Calculated properties

| Compound | Space group | System | Theory | Result |
|---|---|---|---|---|
| Ti2Ru3As2 | R3m, no. 160 | hole carriers | HSE06 + spin-orbit coupling | Seebeck coefficient (1e+18 cm⁻³ doping, 300 K) 428 μV/K; Seebeck coefficient (1e+19 cm⁻³ doping, 300 K) 244 μV/K; Seebeck coefficient (1e+20 cm⁻³ doping, 300 K) 117 μV/K; Seebeck coefficient (1e+21 cm⁻³ doping, 300 K) 37 μV/K |
| manganese(III) arsenate | P2_1/c, no. 14 | - | r2SCAN+U and HSE06 | band center of the strongest IR absorption 739 1/cm; IR intensity of the most intense mode 974 km/mol; total infrared absorption intensity 4824 km/mol; highest infrared-active longitudinal optical mode frequency 963 1/cm |